Q: What does r2SCAN give for the In-Rh complex formed by replacing two Ag atoms with one In and one Rh in Ag in Fm$\bar{3}$m (108-site supercell, 4.13 Å apart, on lattice sites 4.11 Å apart, sharing 4 host neighbours)?
A: The d$_{min}$(Rh-Ag) is 2.87 Å and the displacement of Rh from the ideal lattice site is 0.01 Å.